DFT results

When CdSeO4 (Cmcm) is calculated with PBE, the hole eff. mass (directional harmonic avg.) is 1.675 m0.
When Hf2ZrTiO8 (I-42m) (+2% uniaxial strain along [110]) is calculated with r²SCAN, the theoretical direct band gap is 3.898 eV.
We ran PBE0@PBE on CdZn₃S₃Se (P3m1, trigonal) and found that its theoretical direct band gap is 3.222 eV.
We ran GFN1-xTB (tight binding) on Ge₂Si₅C₅ (Cm, monoclinic) (at 8 gigapascals) (remark: doubtful: it relaxed to a cell whose proportions differ from the given one's by over 8%) and found that its density of electronic states g(E) within roughly 0.4 eV on either side of the Fermi level is 0.302 states/eV per atom.
When HfTaC₂ (R3̄m, rhombohedral) (uniaxial [11̄00] strain of +2.4%) is calculated with PBE, the V/N is 12 Å³/atom.
We ran PBE on SnS₂ (stannic sulfide) (Fd3̄m, cubic) (ε_biax = +1% in the (001) plane) and found that its total energy per atom referenced to zero strain is 0.937 meV atom⁻¹ and its average in-plane normal stress (+ tensile, − compressive) is 0.601 GPa.
We ran r²SCAN on B₂NP (P3m1, trigonal) and found that its formation energy from the elements is -0.3 eV per atom.
When Fe (Im-3m) is measured, the bulk modulus is 168.3 GPa (300 K). When Fe (Fm-3m) is calculated with PBEsol (remark: doubtful), the bulk modulus is 323 GPa.